First-principles data

Sr2BaO3 (space group C2/m, monoclinic) was studied in HSE06, where its volume equals 18 Å³ per atom.
Hf2ZrTiO8 (space group P-42m) (+0.5% biaxial strain in the (001) plane) was studied in MACE-MPA-0 (machine-learned potential), where its volume equals 11 Å³ per atom.
SnCdCu2STe3 (space group Cm, monoclinic) was studied in PBEsol, where its computed band gap equals 0.0 eV.
Within GAM, Zn3STe2 (space group P3m1, trigonal) is found to have a formation energy of -0.4 eV per atom.